First-principles data

We ran ωB97X-D3(BJ) on the homogeneous gas reaction in which RuOF$_4$ and Zn(C$_2$H$_5$)$_2$ swap ligands to yield RuO(C$_2$H$_5$)F$_3$ and Zn(C$_2$H$_5$)F and found that its new Ru–C bond length in the first product is 2.04 Å, its first-product Mayer bond order for the newly created Ru–C bond is 0.95, its Ru Hirshfeld charge (first product) is 0.87 e, its Zn–F internuclear separation for the new bond in the second-listed product is 1.76 Å, its Mayer's bond order for the new zinc-fluorine bond in the second-listed product is 0.79 and its Zn Hirshfeld charge (product 2) is 0.56 e. We ran ωB97X-D3(BJ) on gaseous Ru(CO)(tBu-dad)⁻ (doublet, anion of: carbonyl(1,4-di-tert-butyl-1,4-diazabutadiene)ruthenium) and found that its Ru–C distance (center to ligand) is 1.834 Å, its shortest central atom–ligand distance d(Ru–N) is 1.970 Å, its longest Ru(center)–N(ligand) distance is 2.025 Å, its minimum bond angle θ(C–Ru–N) is 102 degrees, its maximum C–Ru–N valence angle is 177 degrees and its N–Ru–N interatomic angle is 82 degrees. When an intermediate of the gas-phase protolysis Ru(CH2CHCH2)2(cod) + HCl → Ru(CH2CHCH2)(cod)Cl + CH3CHCH2 (singlet, whose only reacting bonds are the old Ru-C and the new H-C; cod: 1,5-cyclooctadiene) is calculated with ωB97X-D3(BJ), the Ru–C distance (bond broken in the reaction) is 2.16 Å, the Ru-C MBO (bond broken on reaction) is 1.45, the H–Cl distance (bond broken in the reaction) is 2.18 Å, the H-Cl MBO (bond broken on reaction) is 0.25, the ruthenium–chlorine distance for the bond that the reaction forms is 3.82 Å and the MBO(Ru–Cl) for the bond formed during the reaction is 0.06. We ran ωB97X-D3(BJ) on the gas-phase ligand exchange Ru(CH2CHCH2)2(cod) + Al(CH3)3 → Ru(CH2CHCH2)(CH3)(cod) + Al(CH2CHCH2)(CH3)2 (cod: 1,5-cyclooctadiene) and found that its new Ru–C bond length in the first product is 2.09 Å, its first-product Mayer bond order for the newly created Ru–C bond is 0.98, its Ru Hirshfeld charge (first product) is 0.46 e, its Al–C internuclear separation for the new bond in the second-listed product is 2.00 Å, its Mayer's bond order for the new aluminum-carbon bond in the second-listed product is 1.48 and its Al Hirshfeld charge (product 2) is 0.49 e.